crystal & symmetry & system & theory & remark & result \\
\hline
beta-Si3N4 & P63/m & C on Si's site, charge -1, spin 1/2, about C1 symmetry, nucleus: Si with 4 N at 1.72 to 1.77 Å, 3.0 Å from the atom with the most spin & PBEsol on HSE06 geometries & this charge is never the stable one & ∫(ρ↑ − ρ↓) dV over the atom's Voronoi cell 0.025 electrons \\
gas-phase reaction Pt(CO)3(CNMe) → Pt(CO)3 + CNMe & - & CNMe: methyl isocyanide & a collision-limit estimate on PBE0-D3(BJ) & not checked against measurements & log10 of an upper bound on the high-pressure rate constant in s⁻¹ at 200 °C 8.6; log10 of an upper bound on the high-pressure rate constant in s⁻¹ at 300 °C 10.2; log10 of an upper bound on the high-pressure rate constant in s⁻¹ at 400 °C 11.3 \\
Ni_Ta defect 4.6 Å below the Ta(110) surface & - & - & rev-vdW-DF2 & - & h_Ni above the clean-surface top atomic plane -4.61 angstrom; Ni displacement from the ideal lattice site 0.03 angstrom; nearest Ni–Ta separation 2.80 angstrom; AIM atomic charge q_Ni -0.80 e; maximum host-atom displacement 0.09 angstrom \\
surface obtained from bare amorphous InGaZnO$_{4}$ by removing 3.4 O per nm² and filling the vacated sites with S & - & lateral cell area of 1.16 nm² & HSE06//r²SCAN+rVV10 & one patch of a glass that a learned potential made & shift of the vacuum level from the unmodified surface, relative to the potential deep in the slab 0.15 eV \\
F_O in amorphous In-Ga-Zn-O (In:Ga:Zn = 2:1:1) & - & where the host O atom was bonded to Ga at 1.86 and 1.88 Å, to Zn at 2.10 Å and to In at 2.14 Å & DD-PBE0 & a learned potential made the glass; not checked against measurements; one site in one model & ΔE$_{rxn}$ of O vacancy filling (½F$_{2}$ reference, charge 0 → +1, E$_{F}$ = E$_{C}$, negative when favored) -3.86 eV; ΔE$_{rxn}$ of O vacancy filling (½F$_{2}$ reference, charge +2 → +1, E$_{F}$ = E$_{C}$, negative when favored) -4.78 eV \\
silicon substituted on the hafnium site at the 180° domain wall on (010) in ferroelectric Pca2_1 HfO$_{2}$ & - & defect of charge 0 at (0, 0, 0) in paraelectric parent coordinates, one per 53 Å² of Pbca-like wall, tetragonal pattern inverted, polar layers unshifted, oxygen traversing the cation plane as the wall advances & r²SCAN on r²SCAN+rVV10 geometries & not checked against measurements & energy barrier for the domain wall to step through the defect in the easier direction 0.439 eV; energy barrier for the domain wall to step through the defect in the harder direction 0.883 eV; overall energy barrier for the domain wall to pass the defect, easier direction 1.261 eV; overall DW propagation barrier across the defect site (harder direction) 1.270 eV; domain-wall motion barrier without the defect, for the same wall area 0.856 eV \\
non-crystalline In–Ga–Zn oxide with [In]:[Ga]:[Zn] = 1:3:6 & - & Ga atom (bonded to 4 O; 2.42 Å from the defect) at interstitial H (charge -1; as a hydroxyl; nearest metals Ga at 2.4 Å, Zn at 2.6 Å, In at 2.7 Å, In at 2.7 Å and Zn at 3.0 Å) & r2SCAN & such values missed their lab check; a learned potential made the glass; metals trap two of the electrons, and in HSE06 such forms are almost never as stable as charge +1 & ⁷¹Ga NMR quadrupolar coupling parameter C_Q 19.8 MHz; asymmetry η$_{Q}$ of the quadrupole coupling tensor 0.40 \\
monoclinic HfO2 & P21/c & vacancy of Hf, charge -3, spin 1/2, about C1 symmetry, nucleus: O with 2 Hf at 2.05 to 2.09 Å and 1 O at 2.20 Å, with the most spin & PBEsol on HSE06 geometries & this charge is never the stable one & Fermi contact hyperfine coupling a$_{iso}$ of ¹⁷O -26.2 MHz; A$_{dip}$(¹⁷O) (A∥ = A$_{iso}$ + 2A_dip) -99.6 MHz; ¹⁷O quadrupolar coupling constant C$_{Q}$ -9.99 MHz; ∫(ρ↑ − ρ↓) dV over the atom's Voronoi cell 0.655 electrons \\
Al,Ti-codoped m-Hf$_{0.5}$Zr$_{0.5}$O$_{2}$ (P21/c), 12.5% Al and 6.25% Ti per cation site, compensating V_O on 3.12% of O sites & - & σ = 0, single SQS configuration, Hf$_{13}$Zr$_{13}$Al$_{4}$Ti$_{2}$O$_{62}$ & HSE06 & not checked against measurements & calculated bandgap (counting any defect levels) 4.73 eV \\
C$_{2}$H$_{2}$* → CHC* + H* on N/Ti-terminated TiN(100) & - & - & rev-vdW-DF2 & this method missed its lab check & reaction barrier measured from the adsorbed reactant 1.07 eV; transition-state energy relative to the gas-phase reactant 0.37 eV \\
amorphous In-Zn-O with In:Zn = 1:3 & - & O atom (bonded to 1 In and 3 Zn; 3.64 Å from the defect) at interstitial H (charge -1; as a hydroxyl; nearest metals Zn at 2.3 Å, Zn at 2.4 Å, Zn at 2.5 Å, Zn at 2.7 Å and Zn at 2.9 Å) & r2SCAN & such values missed their lab check; a learned potential made the glass; it may ionize in a larger cell; metals trap two of the electrons, and in HSE06 such forms are almost never as stable as charge +1; includes a lasting rearrangement of the glass & electric quadrupole coupling constant C_Q of the O-17 nucleus -2.42 MHz; asymmetry η$_{Q}$ of the quadrupole coupling tensor 0.16 \\
clean C54-TiSi$_{2}$(001) slab & - & surface Ti atom (bonded to 8 Si, and to Cl and Ti of the adsorbate; level with the adsorbate-free surface's top heavy atom; one of 2 alike) beside reacted TiCl4 (split into Cl3Ti (on Si and Ti) and Cl (on Ti)), 0.64 nm⁻² coverage & PBEsol ΔSCF on r²SCAN+rVV10 geometries & its lab check passed, but had no case like this; the thin slab distorts; the surface is metastable, as it has a lower form; its calibration, in a metal, may not carry over; other products may be lower & Ti 2p3/2 BE (vs. E$_{F}$, one-point calibration to experiment) 453.94 eV \\